DFT results

[optB88-vdW] MoSeTe (#187) (remark: doubtful: it includes the strain energy of another functional's geometry): energy of formation = -0.34 eV per atom
[DFT (PBEsol)] Ba2F2BrCl (P4mm), 1 + 1 superlattice: energy of formation = -3.28 eV per atom
[DFT (PBE)] KTlTeCl6 (#216), 1 + 1 superlattice (remark: doubtful: it includes the strain energy of another functional's geometry): energy of formation = -1.00 eV per atom
[PET-OMAD-S (machine-learned potential)] Cs2CdPbBr6 (#225): energy of formation = -1.38 eV per atom
[optB86b-vdW] HfTiSi2 (#65): energy of formation = -0.48 eV per atom
[r²SCAN+rVV10] HfTiBC (#26), 1 + 1 superlattice (remark: doubtful: it includes the strain energy of another functional's geometry): energy of formation = -0.70 eV per atom
[DFT (PBEsol)] BaSrMnWO6 (F-43m), 1 + 1 superlattice: energy of formation = -2.52 eV per atom
[PET-OMat-S+D3(BJ) (machine-learned potential)] Al2B2N2AsP (P-6m2), 1 + 1 superlattice: energy of formation = -0.31 eV per atom
[DFT (PBEsol)] La2AlGaO6 (#123), 1 + 1 superlattice: energy of formation = -3.10 eV per atom
[BLYP] Cs2Ca2Br3Cl3 (#164), 2 + 2 superlattice (remark: doubtful: it includes the strain energy of another functional's geometry): energy of formation = -2.40 eV per atom
[PBE+D2] PdNiSeTe (#156) (remark: doubtful: it includes the strain energy of another functional's geometry): energy of formation = -0.19 eV per atom
[DFT (PBEsol)] Ni3Sn2Sb2 (#8): energy of formation = -0.26 eV per atom
[DFT (r2SCAN)] CdHgZn2Se2Te2 (#7), 2 + 2 superlattice (remark: doubtful: it includes the strain energy of another functional's geometry): energy of formation = -0.55 eV per atom
[LAK] Fe2PtNi (#123) (remark: doubtful: it includes the strain energy of another functional's geometry): energy of formation = -0.24 eV per atom
[DFT-LDA] Ge4S4Se3Te (P3m1): energy of formation = -0.22 eV per atom
[r²SCAN+D4] bismuth sulphide (Bi2S3), 2D slab: energy of formation = -0.44 eV per atom
[SCAN] Ta2Nb2AsP3 (#8), 1 + 1 superlattice (remark: doubtful: it includes the strain energy of another functional's geometry): energy of formation = -0.93 eV per atom
[DFT-LDA] LaYSc2O6 (#164), 1 + 1 superlattice (remark: doubtful: it includes the strain energy of another functional's geometry): energy of formation = -3.86 eV per atom
[MS2] GeSnO4 (P21/m) (remark: doubtful: it includes the strain energy of another functional's geometry): energy of formation = -1.76 eV per atom
[WC] yttrium orthoniobate (YNbO4) (#13) (remark: doubtful: it includes the strain energy of another functional's geometry): energy of formation = -3.29 eV per atom
[DFT (PBEsol)] Ru2Cu (#164): energy of formation = 0.21 eV per atom
[WC] LaBiTe2F2 (#156), 1 + 1 superlattice (remark: doubtful: it includes the strain energy of another functional's geometry): energy of formation = -1.77 eV per atom
[DFT (PBEsol)] Ni3Sn2BiSb (#8), 1 + 1 superlattice: energy of formation = -0.20 eV per atom
[PET-OMAD-S (machine-learned potential)] MoRe3 (#187): energy of formation = 0.10 eV per atom